DFT results

Crystal, Space group, Method, Harmonic mean of the directional hole effective masses [mₑ]
monoclinic In3Ga3AlBN8, "Cm, monoclinic", LDA, 0.323